PBE gives cubic PbAgCoFe (F-43m) (at 3 gigapascals) a mean carrier speed at the Fermi energy of 3.209 10⁵ m/s and a highest spin moment of any atom of 2.905 Bohr magnetons.